formula & case & method & remark & log10(R_W(110)/R_Si3N4) for uptake at 150 °C & log10(R_W(110)/R_Si3N4) for uptake at 250 °C \\
\hline
bare W(110) versus amorphous Si3N4 with 4.3 NH2 and 4.3 NH per nm² & initial uptake of bis(cyclopentadienyl)dimethylhafnium after the inhibitor (dimethylamino)trimethylsilane (100 Pa; a full layer wherever it stays), precursor pressure at the surface 10 Pa & transition-state theory on r2SCAN+rVV10 (no better than guessing on published processes) & this method missed its lab check on sticking probabilities; first steps on ideal surfaces, not a film's selectivity; one patch of a glass that a learned potential made; the slab has a lower form; this approach missed its lab check on selectivity; uptake on W(110) is rough & -13.8 & -11.4 \\